DFT results

Task: estimate the PBE result for Lu4MnGa12 (Im-3m).
Answer: magnetization M 0.12 μ_B/atom

Task: estimate the HSE06 result for Ni3SO6 (R3) (remark: not the ground state).
Answer: magnetization M 0.60 μ_B/atom

Task: estimate the vdW-DF2 result for Co6PbSb (P4/mmm).
Answer: magnetization M 0.69 μ_B/atom

Task: estimate the PBEsol result for Cu3Au-type MnNi3 (ε_biax = +0.5% in the (111) plane).
Answer: magnetization M 1.14 μ_B/atom
When unstrained MnNi3 (Cu3Au(L1_2) type, ordered, Pm-3m) is measured, the saturation moment per atom is 1.1 μB (extrapolated to 0 K, highest reported value).

Q: What does SCAN give for LiFeS2O8 (C2/m) (at 6 GPa)?
A: The magnetization M is 0.42 μ_B/atom.

Task: estimate the r2SCAN+rVV10 result for CoNi3O4 (Cmmm) (+2% strain applied along the [001] axis).
Answer: magnetization M 1.12 μ_B/atom

Q: What does PBEsol give for FeCo2NiB2 (Cm) (ε_biax = +2% in the (001) plane)?
A: The magnetization M is 0.69 μ_B/atom.

Task: estimate the PBEsol result for ZrCuSiAs-type LaMnAsO (4 GPa).
Answer: magnetization M 0.00 μ_B/atom

Q: What does PBE+rVV10L give for NiAs-type CrSb (ε = +2% along [11-20], all other strain components zero)?
A: The magnetization M is 1.43 μ_B/atom.

Q: What does LDA give for Ni4N (Pm-3m)?
A: The magnetization M is 0.28 μ_B/atom.

Q: What does PBEsol give for Mn3TeO6 (R-3) (-0.5% strain applied along the [11-20] axis)?
A: The magnetization M is 1.50 μ_B/atom.

Task: estimate the PBE result for Ni2CoPd (P-6m2).
Answer: magnetization M 0.84 μ_B/atom

Task: estimate the PBE result for TlFeO3 (R-3c).
Answer: magnetization M 0.61 μ_B/atom

Task: estimate the revPBE result for Fe4Pd (I4/mmm) (in the Fe4Ni lattice).
Answer: magnetization M 2.07 μ_B/atom

Q: What does PBE+U give for Ca5Mn4O12 (P-62m)?
A: The magnetization M is 0.67 μ_B/atom.

Q: What does r²SCAN give for Mn3Co2Ni7 (P2/m)?
A: The magnetization M is 1.54 μ_B/atom.

Task: estimate the r²SCAN result for Ni2Ga6B4O17 (Cm).
Answer: magnetization M 0.14 μ_B/atom

Q: What does PBEsol give for Mn2PtNi5 (Cmmm) (-1% uniaxial strain along [100])?
A: The magnetization M is 1.15 μ_B/atom.

Task: estimate the PBEsol result for MgV2O4 (Imma).
Answer: magnetization M 0.57 μ_B/atom

Q: What does r²SCAN give for CrN (I4/mmm) (-2.4% biaxial strain in the (001) plane)?
A: The magnetization M is 0.00 μ_B/atom.

Q: What does r2SCAN+rVV10 give for La2FeAlO6 (P4/mmm)?
A: The magnetization M is 0.50 μ_B/atom.

Task: estimate the PBE+U result for MgMnBO4 (Ccc2).
Answer: magnetization M 0.00 μ_B/atom

Task: estimate the PBE+U result for Rb3Mn2VO6 (P-1).
Answer: magnetization M 0.00 μ_B/atom

Q: What does LDA give for Mn3Ge (Pm-3m)?
A: The magnetization M is 1.17 μ_B/atom.
In experiments on Mn3Ge (D0_22, I4/mmm), the saturation moment per atom is 0.23 μB (298 K, composition Mn3.4Ge).